Σ17 STGB with boundary plane (334) and tilt axis [11̄0] in cubic rock-salt MgO
functional: r²SCAN
d_min(Mg-Mg): 2.57 Å
closest Mg-O distance: 1.96 Å
d_min(O-O): 2.59 Å